Calculations on an added Ti atom in a-HfO<sub>2</sub> (q = +4, mean over supercells) with RPA on r2SCAN's orbitals (remark: not checked against measurements; a learned potential made the glass; a saddle is unconfirmed; a lower path may be missing; may be too low, as a lower state was found; from 1 of 4 cells) yield a correction to the r2SCAN barrier for migrating 10 Å from the lowest-energy site of 0.13 eV.